According to DFT-LDA, trigonal In6AsP5 in P31m, No. 157 (remark: doubtful: it includes the strain energy of another functional's geometry) has a formation energy of -0.2 eV per atom. According to HSE06 hybrid DFT, trigonal NiAuSnBi in P3m1, No. 156 (remark: doubtful: it includes the strain energy of another functional's geometry) has a formation energy of -0.1 eV per atom. At the N12 level, orthorhombic In2Al in Fddd, No. 70 (remark: doubtful: it includes the strain energy of another functional's geometry) shows a formation energy of 0.1 eV per atom. At the r2SCAN meta-GGA level, triclinic La5YP2S4 in P1, No. 1 shows a formation energy of -2.3 eV per atom. At the r2SCAN+D4 level, orthorhombic Ag2Cu7 in Immm, No. 71 shows a formation energy of 0.1 eV per atom. According to r2SCAN+SOC, tetragonal TaRu2 in I41/amd, No. 141 (remark: doubtful: it includes the strain energy of another functional's geometry) has a formation energy of -0.3 eV per atom. At the HSE06 hybrid DFT level, rhombohedral MgSc2O in R3m, No. 160 (remark: doubtful: it includes the strain energy of another functional's geometry) shows a formation energy of -1.5 eV per atom. According to GGA-PBEsol, monoclinic Sn5GeSe12 in C2, No. 5 has a formation energy of -0.3 eV per atom. According to AM05, hexagonal Zr6Ga2P in P-62m, No. 189 (remark: doubtful: it includes the strain energy of another functional's geometry) has a formation energy of -0.8 eV per atom. At the HSE06+D3(BJ) level, a nanosheet of monoclinic VMoNbS6 in Cm, No. 8 (1L) (remark: doubtful: it includes the strain energy of another functional's geometry) shows a formation energy of -1.0 eV per atom. According to GGA-PBEsol, cubic Ti3Ga in Pm-3m, No. 221 has a formation energy of -0.3 eV per atom. At the GGA-PBEsol level, monoclinic RaS2 in C2/c, No. 15 shows a formation energy of -1.4 eV per atom.